{"formula": "bare Co(0001)", "case": "surface Co atom (bonded to H and 9 Co, and to Si of the adsorbate; 0.1 Å above the adsorbate-free surface's top heavy atom; one of 6 alike) beside intact adsorbed trisilylamine, coverage 1.19 per nm²", "xc": "r²SCAN on r²SCAN+rVV10 geometries", "remark": "at best metastable, as a reacted form is lower", "ground-state QTAIM charge of Co [e]": -0.08, "Bader charge on Co in the core-hole state, including the charge of the hole [e]": -0.14, "spin magnetic moment localised on the cobalt site in the ground state (GS) [μB]": 1.46, "Co local magnetic moment (spin part, with core hole) [μB]": 0.34}